Calculated properties

According to r2SCAN meta-GGA, aluminum-site tin (site 1 of 2) in indium gallium aluminum antimonide (In2GaAl3Sb6) (Pmm2) (1/6 substitution) (remark: doubtful) has a substitution energy of 1.1 eV.
According to HSE06 hybrid DFT, zirconium indium nitride (ZrInN2) (P4/nmm) has a density of states within about 0.4 eV of the Fermi level of 0.138 states/eV per atom.
At the PET-OMAD-S (machine-learned potential) level, cadmium mercury telluride (Cd2HgTe3) (Cmc2_1) shows a formation energy of -0.3 eV per atom.
According to DFT-LDA, a neutral magnesium vacancy (next to 3 Se and 1 Te) in ordered Mg0.25Cd0.75Se0.5Te0.5 (P3m1) (48-site supercell, all Δμ = 0 relative to the elemental phases) (remark: doubtful: it includes the strain energy of another functional's geometry) has a formation energy of 4.8 eV.
At the HSE06 hybrid DFT level, a (11-20)-oriented surface of cesium yttrium tin chloride (CsYSnCl6) (P312) (slab thickness = 14.3 Å) shows a calculated band gap of 4.6 eV.
At the HSE06 hybrid DFT level, tin-site bismuth in tin gallium fluoride (SnGaF5) (C2/c) (1/4 substitution) (remark: doubtful: it includes the strain energy of another functional's geometry) shows a substitution energy of 1.5 eV.
At the PET-MAD-S 1.6 (machine-learned potential) level, the Ga3NPSb(11-20) surface (P3m1) (slab thickness = 7.5 Å) shows a surface energy of 0.2 J/m².
According to DFT-LDA, ScTaCo2Bi2 (Pmn21) has a calculated smallest direct gap of 0.772 eV.
According to DFT (PBEsol), a neutral polonium self-interstitial in LaPo (Fm-3m) (32-site supercell, μ_Po at the Po-rich limit) has a formation energy of 1.9 eV.
According to HSE06 hybrid DFT, the (10-10) surface of GaF3 (R-3c) (4.3 Å film) (remark: doubtful: the cells may differ in a second way, such as a distortion that only some of them made, so their differences needn't come from the stated change) has an ionization energy of 11.7 eV.
According to DFT (PBEsol), the KCNSe(010) surface (Pbcm) (slab thickness = 6.7 Å) has an electron affinity of 2.0 eV.
At the DFT (PBEsol) level, the Sc-Ir-Co-Sn compound Sc3Ir2CoSn3 (P-62m) shows a density of states within about 0.4 eV of the Fermi level of 0.596 states/eV per atom and a largest spin moment on one atom of 0.000 μB.
According to DFT (PBEsol), tin platinum germanide (SnPtGe) (F-43m) has a density of states within about 0.2 eV of the Fermi level of 0.404 states/eV per atom, a mean Fermi velocity of 7.805 10⁵ m/s, a shear modulus (Hill average) of 17.81 GPa, a Young's modulus (Hill average) of 50.84 GPa, an elastic constant C11 of 150.2 GPa and an elastic constant C12 of 100.1 GPa.
At the HSE06 hybrid DFT level, a neutral molybdenum vacancy in Ta-Mo-Cr compound Ta4MoCr (P4/mmm) (24-site supercell, all Δμ = 0 relative to the elemental phases) (remark: doubtful: it includes the strain energy of another functional's geometry) shows a formation energy of 2.7 eV.
According to DFT (PBEsol), ordered Hf2NiAs0.75P0.25 (Cm) has a formation energy of -0.9 eV per atom.
At the r2SCAN+SOC level, a (11-20)-oriented surface of La-Y-Ga-Al compound LaYGa2Al2 (P-3m1) (slab thickness = 8.6 Å) shows a density of states within about 0.2 eV of the Fermi level of 0.520 states/eV per atom.